According to r2SCAN meta-GGA, Pd8In2Se (No. 123) has an elastic constant (C11) of 201 GPa, an elastic constant (C12) of 127 GPa, an elastic constant (C13) of 128 GPa, an elastic constant (C33) of 200 GPa, an elastic constant (C44) of 66.0 GPa and an elastic constant (C66) of 61.4 GPa.